Computed values

We ran r2SCAN with hybrid band edges on the amorphous Ho₀.₆Ge₀.₄O₁.₇/4H-SiC insulator-semiconductor interface (remark: a learned potential made the glass; 4f levels left out) and found that its hole barrier is 2.419 eV. We ran r2SCAN+rVV10 with HSE06 band edges on cubic CoAl(110) deposited on orthorhombic perovskite YScO₃(001) (remark: this method failed a lab check: a barrier's change between two metals on one substrate) and found that its electron barrier is 3.20 eV and its hole barrier is 3.10 eV. When ZrOs on AlN(0001) is calculated with r2SCAN with HSE06 band edges (remark: this method failed its lab check), the electron barrier is 2.40 eV and the hole barrier is 3.20 eV. We ran DFT (r2SCAN) on the amorphous B₂Sr₂O₅/InAs insulator-semiconductor interface (remark: a learned potential made the glass; this method failed its lab check) and found that its insulator density is 3.361 g/cm³ and its insulator's optical permittivity is 2.553. We ran r2SCAN+rVV10 on a film of trigonal Ca(OH)₂(0001) on cubic TiC(100) (remark: this method missed its lab check) and found that its static permittivity of the film along the normal is 4.31. We ran DFT (r2SCAN) on Si(001)/NiSi(010) heterointerface with Ga atoms occupying Si sites (at a coverage of 1.69 × 10¹⁴ atoms cm⁻²) (remark: an idealized interface; this method failed its lab check) and found that its energy relative to the main interface site (in place of Si, in the interior of NiSi) is 0.22 eV. We ran hybrid DFT (HSE06) on Pd/GaAs junction, Pd(001) on GaAs(001), with P_As at the interface (at a coverage of 1.56 × 10¹⁴ atoms cm⁻²) (remark: an idealized interface; the same calculation in r2SCAN failed its lab check on Si and Ge) and found that its electron barrier is 0.79 eV and its hole barrier is 0.56 eV. When orthorhombic Ru₅Si₃(010) deposited on tetragonal ZnGa₂S₄(100) is calculated with r2SCAN+rVV10 with HSE06 band edges (remark: this method failed a lab check: a barrier's change between two metals on one substrate), the electron barrier is 1.89 eV and the hole barrier is 1.68 eV. We ran r2SCAN+rVV10 on the Nb(110)–TaN-terminated ε-Fe2N-structured Ta₂N(112̄1) interface and found that its work of separation is 4.21 J/m², its work of adhesion (at most twice the metal's surface energy) is 4.21 J/m², its contact angle is 46 degrees and its spacing is 2.19 Å. When Zr₂Si/Si(110), with segregated Sb is calculated with DFT (r2SCAN), the interface energy is 0.82 J/m². When TaPd₃/GaP(100) is calculated with r2SCAN with HSE06 band edges (remark: this method failed its lab check), the electron barrier is 1.14 eV and the hole barrier is 1.09 eV. When VRh on AlN(0001) is calculated with r2SCAN with HSE06 band edges (remark: this method failed its lab check), the electron barrier is 2.94 eV and the hole barrier is 2.67 eV. We ran r2SCAN+rVV10 on Pnma Ni2Si(001) on P21/c As2Se3(010) and found that its shortest distance across is 2.27 Å and its interface dipole is -0.02 eV. When P63mc CdS(10-10) on C2/c Y2GeO5(10-1) is calculated with r2SCAN+rVV10 with HSE06 band edges, the valence offset (film less substrate) is 1.67 eV and the conduction offset (film less substrate) is -2.00 eV. When cubic Ti₂C(100) deposited on hexagonal LaSeF(101̄0) is calculated with r2SCAN+rVV10 with HSE06 band edges (remark: this method failed a lab check: a barrier's change between two metals on one substrate), the electron barrier is -0.19 eV and the hole barrier is 2.64 eV. When a film of orthorhombic Sb₂S₃(100) on half-Heusler ZrCoBi(110) is calculated with r2SCAN+rVV10, the work of separation is 1.69 J/m², the shortest distance across is 2.23 Å and the interface dipole is 0.77 eV. When a film of tetragonal AlInP₂(001) [zincblende (100)] on tetragonal ZnGeAs₂(100), fit 3 is calculated with r2SCAN+rVV10, the shortest distance across is 2.33 Å. We ran r2SCAN+rVV10 on a film of fcc Cu(100) on cubic FeS₂(100) and found that its shortest distance across is 2.17 Å and its interface dipole is -0.07 eV. We ran r2SCAN+rVV10 with HSE06 band edges on tetragonal SrGa₄(112) deposited on trigonal HfS₂(0001) (remark: this method failed a lab check: a barrier's change between two metals on one substrate) and found that its electron barrier is 0.24 eV and its hole barrier is 1.61 eV. When CoSi₂/Ge(100) is calculated with r2SCAN with HSE06 band edges, the electron barrier is 0.65 eV and the hole barrier is 0.00 eV. We ran DFT (r2SCAN) on Mn substituting for Al or In at the In₀.₅Al₀.₅As/InP(001) interface (at a coverage of 1.43 × 10¹⁴ atoms cm⁻²) and found that its energy relative to the main interface site (in place of Al, in the interior of In0.5Al0.5As) is 0.01 eV. We ran DFT (r2SCAN) on O_i at the C54-TiSi₂(010)/Si(001) interface (at a coverage of 1.35 × 10¹⁴ atoms cm⁻²) (remark: an idealized interface; this method failed its lab check) and found that its electron barrier is 0.26 eV and its hole barrier is 0.52 eV. We ran r2SCAN+rVV10 with HSE06 band edges on P63/mcm Zr5Ge3(10-10) on Pnma Sb2Se3(100) (remark: this method failed a lab check: a barrier's change between two metals on one substrate) and found that its electron barrier is 0.53 eV and its hole barrier is 0.81 eV. When H interstitial at the abrupt Si(001)/SiO₂ interface (at a coverage of 1.69 × 10¹⁴ atoms cm⁻²) is calculated with DFT (r2SCAN) (remark: another sort of site lies lower; a nearly equal site gives another shift; an idealized interface; this method failed its lab check), the segregation energy (from the interior of Si) is -0.09 eV and the potential step from the dopant (rise of SiO2's bands against Si's) is -0.13 eV.